CdAg3KC6N6 (P312, trigonal), V_C^0, pure-element reservoirs, 34-atom supercell by DFT (LDA) (remark: doubtful: it includes the strain energy of another functional's geometry) → energy of formation 3.8 eV
VRh3 (Pm-3m), Ti substituting for V, 12.5% Ti by r2SCAN+SOC → D(E) averaged from about 0.4 eV below to about 0.4 eV above E_F 0.671 states/eV per atom
Sn2Hf3Se5Te5 (P1, triclinic), V_Te^0 (site 3 of 5), pure-element reservoirs, 30-atom supercell by rVV10 → energy of formation 1.6 eV
RaGaAs (P3m1), (11-20) surface, 13.1 Å film by SG4 (remark: doubtful: it includes the strain energy of another functional's geometry) → specific surface energy 0.5 J m⁻²
TiLi2TeO6 (R3, rhombohedral), Pb_Li (3-fold site), site fraction 1/8 by DFT-PBEsol → ΔE_sub 4.0 eV
W2As3 (C2/m, monoclinic) by r2SCAN+SOC → D(E) averaged from about 0.4 eV below to about 0.4 eV above E_F 0.345 states/eV per atom
(10-10)-oriented CuHf6Te2 surface (P-62m, hexagonal), t_film = 13.0 Å by vdW-DF3-opt1 → D(E) averaged from about 0.2 eV below to about 0.2 eV above E_F 1.063 states/eV per atom
Al6C3N2 (R-3m, rhombohedral), Ga_Al (next to 3 C), site fraction 1/24 by DFT-PBEsol → ΔE_sub 1.1 eV
Cd7S2Te5 (R3m), neutral Cd vacancy (site 3 of 7), 42-atom cell, from the pure elements by r2SCAN+D3(BJ)-ATM (remark: doubtful: it includes the strain energy of another functional's geometry) → energy of formation 2.8 eV
(0 1 0)-oriented AlLu2LaO6 surface (Pmn21, orthorhombic), t_film = 11.1 Å by hybrid DFT (HSE06) → VBM depth below vacuum 5.6 eV
AcHO2 (P21/m) by DFT (r2SCAN) → volume per atom 15 Å³/atom
Ga5As4Sb (I-4m2) by hybrid DFT (HSE06) → computed widest gap in the density of states around E_F 0.952 eV, computed E_LUMO − E_HOMO 0.952 eV
SiGe (R3), neutral Si vacancy (next to 2 Ge and 2 Si), 32-atom cell, Si-rich by MACE-MPA-0 (machine-learned potential) → energy of formation 1.3 eV
Ti4AlSb (C2/m) by DFT-PBEsol → volume per atom 17 Å³/atom
Pt5PdGe2Si (Amm2) by DFT-PBEsol → lowest optical phonon frequency at Γ (imaginary shown as negative) 52.73 cm⁻¹
AlNiCo (I41md, tetragonal) by DFT (r2SCAN) → ΔH_f -0.3 eV/atom
FeHf6Se2 (P31m, trigonal), I_Se, site fraction 1/6 by hybrid DFT (HSE06) → D(E) averaged from about 0.4 eV below to about 0.4 eV above E_F 0.471 states/eV per atom
GaPd4La2As3 (P-4m2, tetragonal), As_Pd^0 (site 2 of 3), pure-element reservoirs, 30-atom supercell by PET-MAD-S 1.6 (machine-learned potential) → energy of formation 1.7 eV
scandium tantalate (P2/m, monoclinic), two-dimensional (2D) nanosheet, 1L by DFT (r2SCAN) (remark: doubtful: it includes the strain energy of another functional's geometry) → ΔH_f -3.2 eV/atom
(1 0 0)-oriented Cu2RhFe surface (I-4m2, tetragonal), t_film = 7.3 Å by HSEsol → magnetic moment per atom 1.1 μB per atom
Al3Ga2Sc3N8 (P3m1, trigonal), V_Al^0 (site 3 of 3), calculated in a cell of 64 atoms by r2SCAN+D3(BJ)-ATM → computed widest gap in the density of states around E_F 1.076 eV, computed E_LUMO − E_HOMO 0.183 eV
NiPd3Ge4 (Pm, monoclinic) by DFT (LDA) → D(E) averaged from about 0.4 eV below to about 0.4 eV above E_F 0.308 states/eV per atom
Sn2Pb5S5Se2 (Cm, monoclinic) by mTASK → computed widest gap in the density of states around E_F 0.880 eV, computed E_LUMO − E_HOMO 0.880 eV
TiSnSr2O6 (Fm-3m, cubic) by DFT-PBEsol → relative permittivity ε_r (electronic contribution, averaged over directions) 4.937, orientationally averaged refractive index in the long-wavelength limit 2.222, optical anisotropy Δn (n_e − n_o) 0.000